PBE predicts that the (11-20) surface of CaCN2 (R-3m, No. 166) (thickness t = 3.7 Å) has a nearest-neighbor distance averaged over all atoms of 1.501 Å, a geometric slab thickness excluding atomic radii of 1.926 Å and a shortest interatomic distance of 1.234 Å.

r²SCAN gives a Zn_{Au} center in Cu3Au-type Ag3Au (substituted fraction x = 1/8) a ΔE_sub of 0.2 eV.

PET-OMAD-S (machine-learned potential) predicts that GaIn3PSbAs2 (Pm, No. 6) has an average volume per atom of 28 Å³/atom.

PBE gives HgNiRb3KO4 (Amm2, No. 38) (remark: doubtful) an average bond length from Hg to its 2 closest atoms of 1.986 Å.

PBE predicts that the (110) surface of Na4H3F (P4/mmm, No. 123) (thickness t = 12.0 Å) has a valence band maximum below the vacuum level of 4.3 eV.

PBE+D3(BJ) predicts that AlGa2Li3S5O (Cm, No. 8) (remark: doubtful) has a reciprocal of the direction-averaged inverse hole effective mass of 0.546 m_0.

vdW-DF2 predicts that an ultrathin sheet of GaInSSe (Cm, No. 8) (2L) has a computed minimum direct energy gap of 1.419 eV.

LDA gives an ultrathin sheet of Bi2SSeTe (R3m, No. 160) (3L) (remark: doubtful) a conduction band minimum below the vacuum level of 4.7 eV.

PET-OMat-S (machine-learned potential) gives the (11-20) surface of FeNaO2 (R-3m, No. 166) (thickness t = 4.3 Å) a surface energy σ of 1.2 J/m2.

PBEsol predicts that the (100) surface of MnP (Pnma, No. 62) (thickness t = 5.1 Å) has a surface energy σ of 2.8 J/m2.

PET-OMat-S (machine-learned potential) gives NbScLi2Na2N4 (Pm, No. 6) (remark: doubtful: the cell and its end members may not have kept one structure) a mixing enthalpy with respect to P2/m Li4ScNbN4 and P2/m Na4ScNbN4 of 14.73 meV/atom.

HSE06 gives B3 BeTe a computed minimum direct energy gap of 4.478 eV. As measured, it has a smallest direct gap of 4.1 eV (zinc blende, 300 K, optical reflection).